Simulation summary

Crystal  Symmetry  Case  Functional  Result
NbPdNi2Si4  Pm, No. 6  -  DFT-PBEsol  density of states within about 0.2 eV of the Fermi level 0.360 states/eV per atom
W2Ru5Pt  Amm2  -  DFT-PBEsol  density of states within about 0.2 eV of the Fermi level 0.657 states/eV per atom; shear modulus (Hill average) 196.4 GPa; Young's modulus (Hill average) 494.1 GPa; Poisson's ratio (Hill average) 0.258; longitudinal speed of sound in a polycrystal 6.168 km/s; transverse speed of sound in a polycrystal 3.522 km/s
CaNi2AlSi  I-4m2, No. 119  -  BEEF-vdW  density of states within about 0.2 eV of the Fermi level 0.589 states/eV per atom
Co4Ag3  I4/mmm, No. 139  -  DFT-PBEsol  density of states within about 0.2 eV of the Fermi level 0.752 states/eV per atom; spin polarisation near the Fermi level -59.77 %; largest spin moment on one atom 1.649 μB
TiWPt2Al4  Pmm2, No. 25  -2% isotropic strain within the (001) plane  DFT-PBEsol  density of states within about 0.2 eV of the Fermi level 0.512 states/eV per atom; energy relative to the unstrained cell 11.53 meV/atom; mean in-plane stress, positive in tension -6.346 GPa
delta′-Ti2N  I41/amd  +2.25% biaxial strain in the (110) plane  DFT (LDA)  density of states within about 0.2 eV of the Fermi level 0.425 states/eV per atom
ScTiZr6  P-6m2  -  DFT-r2SCAN  density of states within about 0.2 eV of the Fermi level 0.716 states/eV per atom
NaAuTe2  C2/m, No. 12  -  r²SCAN+rVV10  density of states within about 0.2 eV of the Fermi level 0.161 states/eV per atom; mean Fermi velocity 8.469 10⁵ m/s
La2Cr2CSi2  I4/mmm, No. 139  -  DFT-r2SCAN  density of states within about 0.2 eV of the Fermi level 0.679 states/eV per atom
NbWRuNi5  Pmm2, No. 25  (001) in-plane biaxial strain of -3%, no out-of-plane cell relaxation  DFT-r2SCAN  density of states within about 0.2 eV of the Fermi level 1.127 states/eV per atom; energy relative to the unstrained cell 41.63 meV/atom; mean in-plane stress, positive in tension -19.02 GPa
B2 RhAl  -  (110) in-plane biaxial strain of +2%, no out-of-plane cell relaxation  DFT (LDA)  density of states within about 0.2 eV of the Fermi level 0.354 states/eV per atom; mean Fermi velocity 4.858 10⁵ m/s
Sc3Al  Pm-3m, No. 221  using the Sc3Sn cell parameters  DFT-r2SCAN  density of states within about 0.2 eV of the Fermi level 1.523 states/eV per atom; mean Fermi velocity 2.289 10⁵ m/s; shear modulus (Hill average) 39.26 GPa; Young's modulus (Hill average) 94.49 GPa; elastic constant C11 91.05 GPa; elastic constant C12 34.10 GPa